r²SCAN+rVV10 on r²SCAN geometries run on (-111) facet of monoclinic HfO2, bare before replacement of O by 2 F at 3.1 nm⁻², recoil ejection of Hf from the surface, θ = 0° kick along the outward normal to Hf, anchored by 4 Hf-O and 3 Hf-F bonds, 1.78 Å below the highest atom, 1.31 nm² cell, 0 K (remark: not checked against measurements) finished: unrelaxed removal energy of neutral Hf (all atoms fixed) = 26.44 eV